Crystal & Space group & System & Method & Calculated minimum direct band gap [eV] & expt. \\
\hline
chalcopyrite CdGeP2 & I-42d & -1% uniaxial strain along [001] & DD-RSH-CAM & 1.650 & unstrained CdGeP2 (I-42d): band gap 1.8 eV \\